DFT results

[PET-OMAD-S (machine-learned potential)] ordered SnAs0.5P0.5 (space group P4/mmm): B0 = 74 GPa
[DFT-PBEsol] ordered W0.5Mo0.5Si2 (space group P4/mmm), neutral Si_Mo center, 24-atom cell: electronic density of states near the Fermi level (within about 0.4 eV) = 0.275 states/eV per atom
[PBE+D3(BJ)] ordered Hf0.5Ti0.5S2 (space group P-3m1): unit-cell parameter a = 3.503 Å, unit-cell parameter c = 11.28 Å, mass density = 4.912 g cm⁻³, average nearest-neighbor distance = 2.480 Å, avg. distance from Ti to its 6 NNs = 2.441 Å
[DFT-r2SCAN] (100)-oriented ordered Zr0.5Ti0.5PtSi surface (space group Pmn21), 3.8 Å film: specific surface energy = 2.2 J/m2
[DFT-PBEsol] (110)-oriented full-Heusler Fe2SnTi surface, 4.2 Å film (remark: doubtful): average nearest-neighbor distance = 2.320 Å, slab thickness between the outermost nuclei = 2.830 Å, closest atom–atom distance = 2.229 Å
[PBEsol+D3(BJ)] ordered In0.5Ga0.5As0.875Sb0.125 (space group Amm2), neutral v_As center (site 3 of 5), 32-atom cell, from the pure elements (remark: doubtful: it includes the strain energy of another functional's geometry): defect formation energy = 2.8 eV
[DFT-r2SCAN] Ga4N3P (space group P3m1), Zn_Ga center (site 2 of 4), 1 in 16: unit-cell parameter a = 3.317 Å, unit-cell parameter c = 11.17 Å, mean dopant-site bond length (CN = 3) = 2.048 Å, ΔV/V (per-atom volumes) = -0.442 %
[r2SCAN+D3(BJ)-ATM] ordered TiGe0.5Si0.5O4 (space group C2) (remark: doubtful: it includes the strain energy of another functional's geometry): formation energy from the elements = -2.8 eV per atom
[HSE06@PBE] (100)-oriented ordered Ge0.8Si0.2 surface (space group C2/m), 5.7 Å film, hydrogen-capped: E_vac − E_VBM = 5.4 eV
[DFT-PBEsol] platinum monosulfide, film with its surfaces parallel to the (101) planes, about 9 Å thick: E_vac − E_VBM = 5.4 eV
[DFT-PBEsol] (100)-oriented PdSSe surface (space group Pca21), 11.7 Å film: specific surface energy = 0.6 J/m2
[PBEsol+D3] aluminum oxide chloride (space group Pmmn), nanosheet, 2 layers: E_vac − E_VBM = 7.8 eV